DFT results

With rev-vdW-DF2, we obtain for an AbA CaC-stacked parallel heterobilayer of WS2 atop MoS2 (sites lettered from the bottom, anions in capitals, strained to a common lattice, doped by two symmetric gates, carriers at 300 K, atoms held fixed, steps are vacuum above minus below, each extrapolated to the plane midway between the outermost atoms) (remark: the same calculation in r2SCAN+rVV10 missed its lab check) a potential step at an electron density of 3×10¹³ cm⁻² of 212.8 mV.